Simulation summary

CoFe [P$\bar{6}$m2]; r2SCAN meta-GGA; DOS within ~0.4 eV of E$_F$: 0.979 states/eV per atom; spin polarization around the Fermi energy: -73.31 %; maximum spin magnetic moment on a single atom: 2.765 μ_B [experiment: CoFe (Pm-3m): ordered moment = 2.9 μB (for Fe, ordered alloy, neutron diffraction and magnetometer)]
Zr5TaGe4 [P4/m], neutral Ge interstitial, 30-atom cell; vdW-DF-C09; DOS within ~0.4 eV of E$_F$: 0.521 states/eV per atom
Ag$_3$In$_4$Sn [P3m1]; BLYP (remark: doubtful); DOS within ~0.4 eV of E$_F$: 0.370 states/eV per atom
α-Cu3V2O8 [P-1], Cr substituting for V, 1 in 4; r2SCAN meta-GGA; DOS within ~0.4 eV of E$_F$: 0.137 states/eV per atom; spin polarization around the Fermi energy: -95.10 %; total magnetization of the cell: 5 μ_B; maximum spin magnetic moment on a single atom: 0.680 μ_B
NiAg$_2$Cu$_2$Ir$_2$ [Cm]; DFT-LDA; DOS within ~0.4 eV of E$_F$: 1.158 states/eV per atom
Ti$_4$MoRu$_3$ [P4/mmm], neutral Ru antisite on the Ti site (Ru$_{Ti}$) (next to 4 Mo and 4 Ru), 32-atom host supercell; v2-sregTM; DOS within ~0.4 eV of E$_F$: 0.511 states/eV per atom
BaPtSn$_3$ [I4mm]; rev-vdW-DF2; DOS within ~0.4 eV of E$_F$: 0.344 states/eV per atom
YMn2Si2 [I4/mmm], Fe substituting for Mn, 1 in 10; SCAN+rVV10; DOS within ~0.4 eV of E$_F$: 0.468 states/eV per atom; spin polarization around the Fermi energy: -26.76 %; total magnetization of the cell: 20.13 μ_B; maximum spin magnetic moment on a single atom: 2.363 μ_B
SrScAs [P4/nmm], neutral Sc antisite on the As site (Sc$_{As}$), 48-atom host supercell; GGA-PBEsol; DOS within ~0.4 eV of E$_F$: 1.033 states/eV per atom
Pt$_3$Pd$_{13}$ [Amm2], neutral vacant Pd site (Va$_{Pd}$) (site 4 of 7), 32-atom host supercell; HSE12; DOS within ~0.4 eV of E$_F$: 1.028 states/eV per atom
Ti2RuNiGe2 [Pmn21], In substituting for Ge (next to 1 Ni, 3 Ru and 5 Ti), 1 in 8; r2SCAN+SOC; DOS within ~0.4 eV of E$_F$: 0.651 states/eV per atom
NbWSe$_2$Te$_2$ [Cm], Bi replacing Se (Bi$_{Se}$) (site 1 of 4), 6.25% Bi-doped; rVV10; DOS within ~0.4 eV of E$_F$: 0.614 states/eV per atom